First-principles data

Calculations on monoclinic TeSe2 [C2, monoclinic] (+0.8% uniaxial strain along [010]) with optPBE-vdW (remark: doubtful: it relaxed to a cell whose proportions differ from the given one's by over 8%; without LO-TO splitting) yield a highest zone-center phonon of 173 cm-1.